[r²SCAN with HSE06 band edges] orthorhombic CaGa2Se4 [Fddd], point defect Mg_Ga, lattice site 32h, frac. coords 0.08 0.3 0.25, in the growth limit where the defect forms most readily (remark: further charges may be stable): formation energy with Fermi level in mid gap = 0.26 eV
[DFT (r2SCAN)] BaCoN3 [C2/m], (11-1) surface, ending in N over N and N: tensile surface stress averaged over directions = -0.2 N/m
[PBE0] monoclinic ordered Hf0.5Zr0.5O2 [Pc], (Al_Hf–Al_Zr) defect complex, long-range-ordered alloy (remark: the host may rearrange around Al_Hf–Al_Zr(0)): binding energy (positive if they attract) (Al_Hf(0) + Al_Zr(0) → Al_Hf–Al_Zr(0)) = 1.13 eV
[r²SCAN+rVV10] monoclinic C12H6KN4O2S [P21/m], (0 1 0)-oriented surface, terminated by O over KC12N4H6S: outer atoms move out from slab middle (O) = -0.22 Å
[PBE0] α-quartz GeO2 [P3121], (Va_Ge–Va_O) defect complex (remark: v_Ge–v_O can rearrange into a lower defect; v_Ge can rearrange into a lower defect): binding energy (positive if they attract) (v_Ge(-2) + v_O(0) → v_Ge–v_O(-2)) = 3.12 eV
[DFT (r2SCAN)] cementite-type Pd3Si, single silver impurity atom (remark: it replaces Pd): heat of solution at saturation = 0.49 eV, change of volume = 2.7 Å³ per solute atom
[r²SCAN+rVV10 with HSE06 band edges] trigonal ordered Mg0.5Zn0.5Se [P3m1], point defect H_i, under the most favorable growth conditions for the defect: formation energy with Fermi level at valence band top (charge +1) = 0.39 eV, formation energy with Fermi level at valence band top (charge -1) = 3.63 eV
[r²SCAN with HSE06 band edges] wolframite-type ScNbO4, point defect N_O, at (x, y, z) = (0.28, 0.39, 0.06), Wyckoff 4g (remark: further charges may be stable): unpaired electrons (charge +3) = 0.00, unpaired electrons (charge 0) = 1, unpaired electrons (charge -1) = 0.00